* tetragonal Fe2 Ni3 Ru1 [P4/mmm], (1 1 0)-oriented surface, 5.3 Å slab: PET-OMat-S (machine-learned potential) specific surface energy 2.45 J/m²
* NiCu [Pm-3m], (110) surface, 5.9 Å film: GGA-PBEsol specific surface energy 2.12 J/m²